A C atom (bonded to 2 O, and to O of the surface) of intact adsorbed CO2 on pristine MgO(100) (coverage 0.71 per nm²) was studied in HSE06 ΔSCF on r2SCAN+rVV10 geometries (remark: not checked against measurements; less sure, as electrons probably drifted into a level that the hole pulls down), where its E_B(C 1s) − E_B(C 1s of C bonded to 2 O in gas-phase CO2) equals -3.83 eV. the first intermediate in the aqueous cleavage of the Si-N bond of Si(NH2)3-NH2 (a cluster model of silicon nitride) by HF with H3O⁺ (3 further explicit waters, etchant at 1 mol/L, its parts already together, associative path; at this point: adduct) was studied in ωB97M-V/SMD//B3LYP-D4, where its Si(central)–N(leaving) Wiberg index equals 0.51, its net atomic charge of the silicon centre from intrinsic atomic orbitals equals 1.74 e, its IAO partial charge of the leaving nitrogen atom equals -0.79 e and its Si-O WBO (newly formed bond) equals 0.48. Within r2SCAN+rVV10//rev-vdW-DF2, the reaction Ru(CH2CHCHCH2)(PhEt)(g) + 8 H2(g) → Ru(s) + 4 C2H4(g) + 4 CH4(g) (PhEt: ethylbenzene) (remark: this method missed its lab check, putting depositions too far uphill) is found to have a reaction energy from total electronic energies of -4.14 eV, a ΔG_rxn (200 °C, each gas at 1 bar) of -3.44 eV, a ΔG_rxn (300 °C, each gas at 1 bar) of -3.50 eV and a ΔG_rxn (400 °C, each gas at 1 bar) of -3.54 eV. Within PW6B95-D3(BJ)//ωB97X-D3(BJ), the gas-phase reaction Si(CH3)3(OCH3) + Si(NH2)4 → Si(CH3)3(NHSi(NH2)3) + CH3OH (second reactant: a molecular model of an amino group; surface modeled: silicon nitride) (remark: not checked against measurements) is found to have a singlet TS enthalpy relative to isolated reactants (T = 298 K) of 132.3 kJ mol⁻¹. The Fe_i–Al_Si complex in elemental silicon (Si) (charge +1, spin 2, about Cs symmetry, nucleus: Fe with 1 Al at 2.45 Å and 9 Si at 2.47 to 2.90 Å, part of the defect and with the most spin) was studied in PBEsol on HSE06 geometries, where its local spin population from Voronoi analysis equals 2.340 electrons. Within DFT (r2SCAN), Mn on Nb's site in Nb (space group Im-3m) (remark: it's magnetic in only some functionals) is found to have a point-defect relaxation volume from a 216-site supercell calculation of -4.2 Å³, a shortest defect–Nb distance of 2.86 Å, a Bader net charge of the manganese atom forming the defect of -0.36 e and a Mn defect site moment along the supercell's total magnetic moment of 3.34 μB. hydroxylated monoclinic HfO2(001), with 7.6 bridging OH per nm², after replacing 3.8 OH per nm² by Cl (1.05 nm² cell) was studied in r2SCAN+rVV10, where its mean net atomic charge (Bader) of added Cl with 1 Hf neighbours equals -0.70 e and its mean Cl-Hf bond distance for added Cl coordinated to 1 Hf equals 2.463 Å. An O atom (bonded to 2 In and 2 Zn; 2.48 Å from the defect) at interstitial H (charge -1; as H on metal; nearest metals Zn at 1.7 Å, In at 1.9 Å, In at 2.6 Å, Zn at 2.7 Å and In at 3.0 Å) in amorphous In-Ga-Zn oxide (In:Ga:Zn = 2:1:1) was studied in DFT (r2SCAN) (remark: not checked against measurements; a learned potential made the glass; usually not the lowest form at this charge; without the cell's charged background, about 0.2 eV higher per unit of positive charge; with the core hole its sign may differ), where its O 1s binding energy shift in the initial-state approximation, relative to the O mean in the pristine film equals 0.04 eV and its change in the atom's initial-state O 1s binding energy on introducing the defect equals -0.25 eV.